Calculated properties

R8 silicon (-1% (0001) biaxial strain) was studied in DFT-PBEsol, where its energy relative to the unstrained cell equals 2.279 meV/atom and its mean in-plane stress, positive in tension equals -2.048 GPa.

Within PET-OMat-S (machine-learned potential), Cu1 K5 Sb2 in R-3m (+1.2% (0001) biaxial strain) is found to have an energy relative to the unstrained cell of 1.344 meV/atom and a mean in-plane stress, positive in tension of 0.477 GPa.